Calculated properties

vdW-DF-C09 predicts that Hg₃STe₂ (space group Cmc2₁) has an average volume per atom of 31.6 Å^3/atom.
r2SCAN gives CuRuW₂ (space group Cmmm) (constrained to the W₂RuPt lattice) a λ_e-ph of 0.566 and an average distance an electron travels between collisions at 300 K of 5.889 nm.